amorphous ternary oxide containing indium and gallium in a mole ratio of 3 to 1, In atom (bonded to 6 O; 3.71 Å from the defect) at an O vacancy holding one H (charge +1; as H on metal; the missing O was bonded to 4 In; nearest metals In at 2.2 Å, In at 2.3 Å, In at 2.3 Å, In at 2.4 Å and In at 3.6 Å)
functional: DFT-r2SCAN
remark: not checked against measurements; a learned potential made the glass; without the cell's charged background, about 0.2 eV higher per unit of positive charge; with the core hole its sign may differ
initial-state In 1s core-level binding energy shift relative to the In average in the defect-free film: 0.07 eV
change in the atom's initial-state In 1s binding energy on introducing the defect: -0.01 eV

amorphous ternary oxide containing indium and gallium in a mole ratio of 2 to 1, In atom (bonded to 5 O; to 6 O without the defect; 2.60 Å from the defect) at an O vacancy (charge 0; the missing O was bonded to 4 In; nearest metals In at 1.6 Å, In at 2.2 Å, In at 2.2 Å, In at 2.6 Å and In at 3.6 Å)
functional: DFT-r2SCAN
remark: not checked against measurements; a learned potential made the glass; with the core hole its sign may differ
initial-state In 1s core-level binding energy shift relative to the In average in the defect-free film: 0.54 eV
change in the atom's initial-state In 1s binding energy on introducing the defect: 0.21 eV

amorphous In-Ga-Zn-O (In:Ga:Zn = 3:2:1), In atom (with a share of the trapped electrons; neighbours O at 2.11, 2.11, 2.21, 2.45 and 2.50 Å; nearest metal Ga at 3.05 Å; 3.49 Å from the defect) at interstitial H (charge -1; as a hydroxyl; nearest metals Ga at 2.5 Å, In at 2.7 Å, In at 2.9 Å, In at 2.9 Å and In at 3.0 Å)
functional: DFT-r2SCAN
remark: not checked against measurements; a learned potential made the glass; it may ionize in a larger cell; metals trap two of the electrons, and in HSE06 such forms are almost never as stable as charge +1; includes a lasting rearrangement of the glass; without the cell's charged background, about 0.2 eV higher per unit of positive charge; with the core hole its sign may differ
initial-state In 1s core-level binding energy shift relative to the In average in the defect-free film: 0.16 eV
change in the atom's initial-state In 1s binding energy on introducing the defect: 0.49 eV

amorphous ternary oxide containing indium and gallium in a mole ratio of 1 to 1, In atom (bonded to 6 O; 3.22 Å from the defect) at interstitial H (charge +1; as a hydroxyl; nearest metals Ga at 2.4 Å, Ga at 2.5 Å, Ga at 2.5 Å, Ga at 2.6 Å and In at 3.2 Å)
functional: DFT-r2SCAN
remark: not checked against measurements; a learned potential made the glass; without the cell's charged background, about 0.2 eV higher per unit of positive charge; with the core hole its sign may differ
initial-state In 1s core-level binding energy shift relative to the In average in the defect-free film: -0.38 eV
change in the atom's initial-state In 1s binding energy on introducing the defect: 0.19 eV

amorphous ternary oxide containing indium and zinc in a mole ratio of 2 to 1, In atom (bonded to 6 O; 3.00 Å from the defect) at an O vacancy holding two H (charge 0; as two H on metals; the missing O was bonded to 4 In; nearest metals In at 1.9 Å, In at 2.1 Å, In at 2.4 Å, In at 2.6 Å and In at 3.4 Å)
functional: DFT-r2SCAN
remark: not checked against measurements; a learned potential made the glass; with the core hole its sign may differ
initial-state In 1s core-level binding energy shift relative to the In average in the defect-free film: 0.34 eV
change in the atom's initial-state In 1s binding energy on introducing the defect: 0.12 eV